Calculated properties

freestanding (100)-oriented HfO2 thin film 6 cation layers thick, cut from the ferroelectric orthorhombic Pca2_1 phase, polarization along c, HF adsorbed on both sides, 2 per side per 25 Å² surface cell by one-shot HSE06 on r2SCAN+rVV10 orbitals and geometries (remark: not checked against measurements; the bare film is only metastable) -> adsorption energy per HF relative to the bare film (negative if favorable) -1.848 eV